Simulation summary

formula  symmetry  system  functional  remark  result
TmNi4Au  F-43m  Ag substituting for Au, 1 in 4  HSE06  doubtful: the cells may be in different spin or electronic states, so their differences needn't come from the stated change  density of states within about 0.4 eV of the Fermi level 0.400 states/eV per atom; spin polarisation near the Fermi level -57.72 %; net spin moment of the cell 14.02 μB; largest spin moment on one atom 1.869 μB
trigonal Mo4S2SeTe5  P3m1  V_Mo^{0} (site 3 of 4), 36-atom cell, from the pure elements  PET-OMat-S (machine-learned potential)  doubtful: it includes the strain energy of another functional's geometry  formation energy 3.45 eV
monoclinic InGa5Te3Se3  Cm  2D form, 1 layer  HISS  doubtful  ionization energy 5.91 eV
cubic CdZnS2  F-43m  V_S^{0} (next to 4 Cd), 32-atom cell  HSE06  -  mean outward shift of the defect site's first shell of neighbours -0.440 Å; largest shift of a host atom 0.442 Å
monoclinic Y4O2I3Br  Cm  -  vdW-DF-cx  doubtful: it includes the strain energy of another functional's geometry  energy of mixing from Y2OBr2 and Y2OI2 in the C2/m structure 3.352 meV/atom
tetragonal MgBeSnPbP4  I-4  -  r2SCAN+rVV10  doubtful: it includes the strain energy of another functional's geometry  formation energy -0.22 eV per atom
monoclinic AgAs2  P21/c  (110) slab, 11.9 Å film  r²SCAN  doubtful: it includes the strain energy of another functional's geometry  surface energy 0.64 J/m²
TaW2Mo  Immm  (010) surface, 8.9 Å film  r²SCAN  -  computed band gap 0.00 eV
monoclinic ScClI2  C2/m  2D form, 2 layers  rVV10  -  computed smallest direct gap 2.060 eV
InSiTe3  P-31m  Bi substituting for Si, 25% Bi  LDA  doubtful: the moment doesn't fit the electron count, so bands are partly filled on this k-mesh  net spin moment of the cell 0.679 μB; largest spin moment on one atom 0.111 μB
tetragonal HfPd5Al  P4/mmm  -  r²SCAN  -  lattice constant a 4.007 Å; lattice constant c 6.929 Å
rhombohedral Sr2SiGeH12  R-3m  -  PET-OMAD-S (machine-learned potential)  -  bulk modulus 43 GPa
RhNi2Zn3  P4/mmm  -  AM05  -  density of states within about 0.4 eV of the Fermi level 0.422 states/eV per atom
Hf4Co7Ge6  Im-3m  -  LDA  -  density of states within about 0.4 eV of the Fermi level 0.516 states/eV per atom
monoclinic Mg9LaSc2  C2/m  Ti_Sc, 1 in 6  r²SCAN  -  lattice constant a 10.26 Å; lattice constant b 5.932 Å; lattice constant c 10.27 Å; mean distance from the doped site to its 15 nearest neighbours 3.427 Å; change in volume per atom -0.765 %
PdSe6Br2  P-1  S substituting for Br, 1 in 6  r2SCAN+D3(BJ)  -  net spin moment of the cell 1 μB; largest spin moment on one atom 0.283 μB
hexagonal Ru2B3  P63/mmc  Ni_Ru, 1 in 16  BEEF-vdW  -  density of states within about 0.4 eV of the Fermi level 0.249 states/eV per atom
Ti4MoSi3  Cmmm  neutral Si vacancy (next to 1 Mo, 3 Si and 8 Ti), 32-atom cell  HSE06  -  density of states within about 0.4 eV of the Fermi level 0.555 states/eV per atom
MgMoPt6  P4/mmm  In substituting for Mg, 1 in 4  r2SCAN+SOC  -  density of states within about 0.4 eV of the Fermi level 0.654 states/eV per atom
cubic trinickel silicide  Pm-3m  Sb_Si, 1 in 8  MS-B86bl  -  substitution energy 1.52 eV
orthorhombic manganese aluminum  Pmma  (100) slab, 8.5 Å film  HSE06  doubtful: it includes the strain energy of another functional's geometry  surface energy 1.28 J/m²
BaCu2Al  R-3m  -  WC  -  density of states within about 0.2 eV of the Fermi level 0.520 states/eV per atom; mean Fermi velocity 5.751 10⁵ m/s
tetragonal MgCd6ZnSe8  P-42m  Te_Se (next to 3 Cd and 1 Mg), 1 in 16  r2SCAN+D4  -  substitution energy 0.63 eV
rhombohedral RhPt2Sn4  R-3m  -  PBEsol  -  elastic constant C33 209.5 GPa; elastic constant C44 54.73 GPa; Poisson's ratio (Hill average) 0.352; longitudinal speed of sound in a polycrystal 4.069 km/s; transverse speed of sound in a polycrystal 1.944 km/s; elastic Debye temperature 237.3 K
tetragonal GeP  I4mm  neutral P-on-Ge antisite, 32-atom cell, P-rich  HSE06  doubtful: it includes the strain energy of another functional's geometry  formation energy 0.54 eV
tetragonal Sc3Ru2Ir  P4/mmm  Ir_Sc^{0} (next to 8 Ru), 24-atom cell, from the pure elements  TM  doubtful: it includes the strain energy of another functional's geometry  formation energy 1.05 eV
tetragonal Ta2VPd9  P4/mmm  Pd_Ta^{0}, 24-atom cell  r²SCAN  not the ground state  density of states within about 0.4 eV of the Fermi level 0.441 states/eV per atom; spin polarisation near the Fermi level 42.89 %; net spin moment of the cell 3.732 μB; largest spin moment on one atom 1.986 μB
SrMg5In2  Immm  (010) surface, 8.7 Å film  PBEsol  -  work function 3.40 eV
trigonal Ta5W2CN6  P3m1  -  HSE06  -  density of states within about 0.4 eV of the Fermi level 0.236 states/eV per atom
trigonal La2PbI2  P-3m1  Pb_La^{0}, 35-atom cell, from the pure elements  r2SCAN+D3(BJ)  -  formation energy 2.59 eV
tetragonal CaPdAgSi2  I-4m2  (100) slab, 6.3 Å film  r²SCAN  -  surface energy 1.19 J/m²
hexagonal Hf3PtCu2Zn3  P-62m  (10-10) slab, 11.8 Å film  PBEsol  -  surface energy 2.28 J/m²